r2SCAN predicts that orthorhombic Mg5Au intermetallic in Cmcm, No. 63 has a worst-axis resistivity scaling figure of merit ρ0 × λ of 16.5 ×10⁻¹⁶ Ω m².

r2SCAN gives tetragonal V4CoIr3 intermetallic in I4/mmm, No. 139 a shear modulus of 113 GPa, a modulus of elasticity of 295 GPa, a Poisson's coefficient ν of 0.30, a ρ of 13.1 g cm⁻³, a bulk modulus (K) of 248 GPa and an AU of 0.82.